Simulation summary

rVV10 run on monoclinic S3 Sb2 Se1 (Cm, monoclinic) finished: formation energy = -0.3 eV atom⁻¹